DFT results

r2SCAN run on face-centered cubic Rh(100) with one adsorbed N atom in each surface cell, A = 116 Å² per surface cell finished: mean Rh-N bond length at the interface with the substrate, added-atom bonds only = 2.01 Å